r2SCAN+D3(BJ) gives a 2D sheet of Sn₂PtS₆ [C2/m, No. 12] (1 layer) a formation energy of -0.52 eV/atom.

DFT (PBEsol) gives In₂GaPSb₂ [P3m1, No. 156] an elastic constant C44 of 23.19 GPa, a Poisson's ratio (Hill average) of 0.288, a Vickers hardness (empirical estimate) of 3.819 GPa, a longitudinal speed of sound in a polycrystal of 3.970 km/s, a transverse speed of sound in a polycrystal of 2.165 km/s and an elastic Debye temperature of 232.8 K.

r2SCAN meta-GGA gives the (10-10) surface of IrPd2Te6 [P-31m] (6.2 Å film) a work function of 5.02 eV.

LAK predicts that a neutral interstitial hydrogen atom in ScTi₂Al₄ [I4/mmm, No. 139] (28-atom cell) has a density of states within about 0.4 eV of the Fermi level of 0.716 states/eV per atom.

DFT (PBEsol) gives phosphorus replacing selenium in Cd₂ZnSeTe₂ [Cm, No. 8] (1 in 6) a substitution energy of 1.65 eV.

BEEF-vdW gives Ge substituting for C (site 5 of 6) in HfTa2Nb3C6 [P3m1] (1 in 24) a density of states within about 0.4 eV of the Fermi level of 0.318 states/eV per atom.

DFT-LDA predicts that a neutral Ga vacancy in InGaS2 [P63mc] (32-atom cell) (remark: doubtful) has a net spin moment of the cell of 0.231 μB and a largest spin moment on one atom of 0.033 μB.

r2SCAN meta-GGA gives gold replacing palladium (site 2 of 3) in La₂Pd₄AgSi₃ [P-4m2, No. 115] (1 in 16) a lattice constant a of 4.350 Å, a lattice constant c of 10.10 Å, a mean distance from the doped site to its 4 nearest neighbours of 2.543 Å and a change in volume per atom of 0.488 %.

HISS predicts that Mn₄ZnGaC₂ [P-6m2, No. 187] has a density of states within about 0.4 eV of the Fermi level of 0.273 states/eV per atom, a spin polarisation near the Fermi level of -4.84 % and a largest spin moment on one atom of 3.179 μB.

r2SCAN+D4 predicts that the neutral chlorine vacancy in CsRbHOCl [Cm, No. 8] (30-atom cell, from the pure elements) has a formation energy of 4.86 eV.

DFT (PBEsol) gives a slab cut parallel to the (10-10) plane of InBiO₂ (about 9 Å thick (on the ordered crystal's own axes)) a lattice constant a of 3.344 Å, a lattice constant b of 13.79 Å, a mean distance to the nearest neighbour of 2.212 Å and a height between the outermost atoms of 7.767 Å.

MACE-MPA-0 (machine-learned potential) predicts that Ti₆C₂N [P4₂/mnm, No. 136] has a volume of 12.8 Å³/atom.

HSE06 hybrid DFT gives Bi substituting for Te in CdHg2SeTe2 [I-4m2] (1 in 10) (remark: doubtful: the moment doesn't fit the electron count, so bands are partly filled on this k-mesh) a calculated gap between filled and empty levels of 0.000 eV, a net spin moment of the cell of 0.500 μB and a largest spin moment on one atom of 0.091 μB.

PET-MAD-S 1.6 (machine-learned potential) gives Ba₄Na₄SeS₃F₄ [I4mm, No. 107] a transverse speed of sound in a polycrystal of 2.374 km/s and an elastic Debye temperature of 276.3 K.

r2SCAN meta-GGA gives boron replacing carbon (site 2 of 2) in Si₈C₇Ge [F-43m, No. 216] (1 in 28) (remark: doubtful) a net spin moment of the cell of 0.266 μB and a largest spin moment on one atom of 0.020 μB.

HSE06 hybrid DFT predicts that As substituting for Te in a sheet of Ga2S2Te (1 in 12) has a density of states within about 0.4 eV of the Fermi level of 0.163 states/eV per atom.

WC gives V₂MoMn [F-43m, No. 216] a density of states within about 0.2 eV of the Fermi level of 0.554 states/eV per atom and a mean Fermi velocity of 4.869 10⁵ m/s.

r2SCAN meta-GGA gives lead replacing scandium in ScTe [P6₃/mmc, No. 194] (1 in 16) a lattice constant a of 4.155 Å, a lattice constant c of 13.93 Å, a mean distance from the doped site to its 6 nearest neighbours of 3.109 Å and a change in volume per atom of 2.516 %.

DFT-LDA gives the (10-11) surface of Co3Ni2 [R-3m] (4.2 Å film) a net magnetic moment of 1.30 μB/atom.

r2SCAN meta-GGA predicts that Fe₃Ge [Pm-3m, No. 221] (remark: doubtful) has a spin polarisation near the Fermi level of 2.63 %.

HSE06 hybrid DFT predicts that Y2Ni4GeAs3 [P-4m2] has an elastic constant C33 of 187.5 GPa, an elastic constant C44 of 47.35 GPa and a Poisson's ratio (Hill average) of 0.350.

HSE06 hybrid DFT predicts that a neutral phosphorus antisite on the antimony site in InGa₃P₂Sb₂ [P-4m2, No. 115] (32-atom cell, from the pure elements) (remark: doubtful: it includes the strain energy of another functional's geometry) has a formation energy of -0.39 eV.

r2SCAN meta-GGA gives the (100) surface of SrZnOTe [Cmc21] (4.2 Å film) an electron affinity of 2.53 eV.

HSE06+D3 predicts that Al₂SnI₄Br₂ [P1, No. 1] has a mean distance from Br to its nearest neighbour of 2.329 Å.

N12 predicts that the (001) surface of RhAu8 [I4/mmm] (8.1 Å film) has a work function of 4.92 eV.

r2SCAN meta-GGA predicts that the (001) surface of TiNbSi4 [C2/m] (21.5 Å film) has a surface energy of 1.59 J/m2.

r2SCAN meta-GGA gives oxygen replacing nitrogen (next to 3 Hf and 3 Zr) in Hf₂Zr₂VN₅ [R-3m, No. 166] (1 in 20) (remark: doubtful) a change in volume per atom of 1.727 %.

HSEsol predicts that the (10-10) facet of GdLa₂O₃ [P-3m1, No. 164] (6.1 Å film) has a calculated band gap of 0.00 eV.

Stillinger-Weber (force field) gives Cd₃Zn₂Te₃Se₂ [Cm, No. 8] a transverse speed of sound in a polycrystal of 2.057 km/s and an elastic Debye temperature of 222.4 K.

PBEsol+SOC predicts that the (100) facet of UCoP₂ [P4/nmm, No. 129] (3.6 Å film) has a net magnetic moment of 0.35 μB/atom.

r2SCAN+rVV10 gives tungsten replacing titanium in TiRhAs [P31m, No. 157] (1 in 9) (remark: doubtful: it includes the strain energy of another functional's geometry) a substitution energy of 2.72 eV.

DFT (PBEsol) gives Ca₂Pd₃Sb [P6₃/mmc, No. 194] a bulk modulus of 98 GPa.